With r2SCAN+U, we obtain for Cu2Ba2SbO6 [C2/m] an absolute value of eQV_zz/h at the copper nucleus of 37.4 MHz, a highest nuclear quadrupole resonance frequency of copper of 19.0 MHz, a Sb-site V_zz of -2.04 ×10²¹ V/m², an electric field gradient asymmetry η at the antimony nucleus of 0.51, an absolute value of eQV_zz/h at the antimony nucleus of 26.8 MHz and a highest nuclear quadrupole resonance frequency of antimony of 7.68 MHz.